First-principles data

BaGe2NbN5 (space group P-62c, #190)
functional: r²SCAN
formation energy: -0.4 eV per atom

Fe2O(O2)2 (112) (space group Imm2, #44)
functional: r²SCAN+U
surface energy: 0.1 J/m²

Ti4MnC5 (001) (space group I4/m, #87)
functional: r²SCAN
surface energy: 1.7 J/m²

MnMoN (space group Pmn21)
functional: r²SCAN
volume: 12 Å³ per atom